Calculated properties

Within HSE06 hybrid DFT, a substitutional Sc impurity in molybdenum (#229) (site fraction 1/32) (remark: doubtful: it includes the strain energy of another functional's geometry) is found to have a substitution energy E_sub of 0.0 eV. A neutral vacant Pd site (12-fold site) in La2Pd5Si2 (#123) (36-site supercell, all Δμ = 0 relative to the elemental phases) was studied in DFT (PBEsol), where its formation enthalpy equals 1.6 eV. Mg2NiAg (#123) was studied in r2SCAN meta-GGA, where its DOS within ~0.2 eV of EF equals 0.451 states/eV per atom and its Fermi-surface average of vF equals 6.464 10⁵ m/s. Within HSE06+D3, a 2D slab of bismuth selenobromide (#186) (3-layer) is found to have a theoretical band gap of 1.6 eV. In the lab, bulk BiSeBr (Pnma) shows an optical gap of 1.5 eV (light polarised E parallel to c). Within DFT (PBEsol), Pb2SeTe (#141) is found to have an atomic volume of 31 Å³ per atom. Within HSE06 hybrid DFT, an In atom occupying a Sc lattice site in scandium monosulfide (#194) (site fraction 1/16) is found to have a substitution energy E_sub of 4.3 eV. Within r2SCAN meta-GGA, a Bi atom occupying an In lattice site in InSiTe3 (#162) (site fraction 1/6) (remark: doubtful: it includes the strain energy of another functional's geometry) is found to have a substitution energy E_sub of 0.5 eV. Within r2SCAN+SOC, the LaRhPdP2(100) surface (#129) (8.4 Å thin film) is found to have a DOS within ~0.2 eV of EF of 0.562 states/eV per atom. Ni3Sn (P63/mmc) was studied in vdW-DF3-opt2, where its DOS within ~0.4 eV of EF equals 0.838 states/eV per atom. An As atom occupying a Se lattice site (next to 6 Sn) in SrSn2Se3 (#164) (site fraction 1/12) was studied in DFT (PBEsol), where its substitution energy E_sub equals 1.3 eV. A Se atom occupying an I lattice site in H6AlO4I (#15) (site fraction 1/4) was studied in SOGGA (remark: doubtful: it includes the strain energy of another functional's geometry), where its substitution energy E_sub equals 2.6 eV. A neutral vacant K site (site 1 of 2) in K2PbHfSe4 (#10) (32-atom supercell) was studied in HSE06 hybrid DFT, where its theoretical largest gap near EF equals 1.273 eV and its theoretical energy of the lowest unoccupied state relative to the highest occupied state equals 0.000 eV. Within rev-vdW-DF2, MoW3Te8 (Pm) (remark: doubtful: it includes the strain energy of another functional's geometry) is found to have a mixing energy relative to MoTe2 and WTe2 in the P21/m structure of 0.186 meV per atom. Neutral La on the Nb site in La2NbO5 (#87) (32-atom supercell) was studied in DFT (PBEsol), where its theoretical largest gap near EF equals 1.585 eV and its theoretical energy of the lowest unoccupied state relative to the highest occupied state equals 1.585 eV. the Mn3Ga4(10-11) surface (#166) (3.5 Å thin film) was studied in HISS, where its theoretical band gap equals 0.0 eV. Within HSE06 hybrid DFT, a neutral As-on-P antisite in Ga3PAsSb (Pmn21) (24-atom cell) is found to have a theoretical largest gap near EF of 0.917 eV and a theoretical energy of the lowest unoccupied state relative to the highest occupied state of 0.917 eV.